First-principles data

barium strontium gold antimonide (BaSrAu2Sb2) [P-3m1, trigonal] by r2SCAN+rVV10 -> density of states at the Fermi level with spin-orbit coupling 0.02 per eV per atom